With rev-vdW-DF2, we obtain for the H-elimination step cyclo[C(CH₂CH₃)(O)CCHCHCH]* → cyclo[C(CH₂CH₃)(O)CCCHCH]* + H* on an Ru(101̄5) slab a C-H bond length in the transition state (breaking bond) of 1.60 angstrom, an abs(ν_imag) at the TS, rigid slab of 835 cm⁻¹, a transition-state net Bader charge of the adsorbate of -1.21 e and a ΔE_ZPE‡ for the forward reaction of -0.16 eV.
With rev-vdW-DF2, we obtain for the reaction Mo((CH3)3CN)2(N(CH3)2)2* + O* → Mo((CH3)3CN)2(CH3NCH2)(N(CH3)2)* + OH* on Mo(111) a C-H bond length in the transition state (breaking bond) of 1.43 angstrom, a H–O distance in the transition state, forming bond of 1.28 angstrom, an abs(ν_imag) at the TS, rigid slab of 1385 cm⁻¹, a transition-state net Bader charge of the adsorbate of -2.89 e and a ΔE_ZPE‡ for the forward reaction of -0.11 eV.
Calculations on the reaction of adsorbed cyclo[CCHCHCHCHCH] with adsorbed O to adsorbed cyclo[CCCHCHCHCH] and OH on Rh(111) with rev-vdW-DF2 yield a C-H bond length in the transition state (breaking bond) of 1.58 angstrom, a H–O distance in the transition state, forming bond of 1.09 angstrom, an abs(ν_imag) at the TS, rigid slab of 394 cm⁻¹, a transition-state net Bader charge of the adsorbate of -0.84 e and a ΔE_ZPE‡ for the forward reaction of -0.14 eV.